| formula | case | functional | remark | result |
|---|---|---|---|---|
| reaction TiCpCl* → TiCl* + (Cp)* on Si-terminated TiSi(210) (axes b < c < a) | - | harmonic transition-state theory on optB88-vdW//rev-vdW-DF2 | the same calculation in rev-vdW-DF2 missed its lab check on barriers; DFT didn't follow the whole path | log10 of the forward rate constant in s⁻¹ at 200 °C -3.7; log10 of the forward rate constant in s⁻¹ at 300 °C -0.7; log10 of the forward rate constant in s⁻¹ at 400 °C 1.4; log10 of the backward rate constant in site⁻¹ s⁻¹ at 300 °C and unit coverages 11.1 |
| •N≡Ga3 center near the Si3N4 interface with polar GaN surfaces | 0.8 Å into the GaN from interface 2, the N face, (000-1), of GaN against Si3N4, total charge 0, reaction: N• + H2 → N-H + H | RPBE | one path at one site in one model; the released atom ends up bonded, not free; the reactants have a lower arrangement; not checked against measurements | initial-state energy on the reaction path, measured from the bare neutral dangling bond and isolated H2 0.77 eV |
| gaseous Hf(OMe)4 | name: tetramethoxohafnium | binary-encounter-Bethe (BEB) theory on Hartree-Fock orbitals with an ωB97M-V threshold | not checked against measurements; Hartree-Fock's electronic state may differ from DFT's | maximum total electron-impact ionization cross section 21.5 Å²; electron energy at the ionization cross section maximum 84 eV |
| gas-phase ion-pair formation e⁻ + Rh(EtCp)(C2H4)2 → Rh(EtCp)(C2H4)⁻ + C2H4⁺ + e⁻ | - | r2SCAN-D4//ωB97X-D3(BJ) | not checked against measurements | thermochemical threshold at 0 K 10.95 eV |
| Li + Tl system (two neutral atoms in free space) | lowest electronic state found, relative to the separate atoms | scalar-relativistic MP2 | not checked against measurements; lacks spin-orbit coupling, which matters here | interaction potential at an internuclear distance of 1.3 Å 12.91 eV; interaction potential at an internuclear distance of 1.4 Å 8.922 eV; interaction potential at an internuclear distance of 1.5 Å 6.167 eV; interaction potential at an internuclear distance of 1.6 Å 4.242 eV; interaction potential at an internuclear distance of 1.8 Å 1.955 eV; interaction potential at an internuclear distance of 2 Å 0.759 eV |
| the reaction cyclo[CH2CH2CH2CH2CHCH]* → cyclo[CH2CH2CH2CHCHCH]* + H* on Ru/Si-terminated CsCl-type RuSi(110) | - | harmonic transition-state theory on r2SCAN+rVV10//rev-vdW-DF2 | the same calculation in rev-vdW-DF2 missed its lab check on barriers | log10 of the forward rate constant in s⁻¹ at 200 °C 4.4; log10 of the forward rate constant in s⁻¹ at 300 °C 5.8; log10 of the forward rate constant in s⁻¹ at 400 °C 6.8; log10 of the backward rate constant in site⁻¹ s⁻¹ at 300 °C and unit coverages 8.1; log10 of the reaction probability per gas-surface collision at 300 °C -2.7 |
| zircon-type hafnium silicate | N on the O site, charge +3, spin 1, about C1 symmetry | PBEsol on HSE06 geometries | this charge is never the stable one; a lower, rearranged state exists | total spin-up minus spin-down population of the Hf atoms 0.03 electrons; total spin-up minus spin-down population of the N atoms 1.39 electrons; total spin-up minus spin-down population of the O atoms 0.56 electrons; total spin-up minus spin-down population of the Si atoms 0.03 electrons |
| Me-amd adsorbed on Ru(0001) | Me-amd: N,N'-dimethylacetamidinate | rev-vdW-DF2 | this method missed its lab check | formation energy referenced to gas-phase CH4, NH3 and H2 2.53 eV |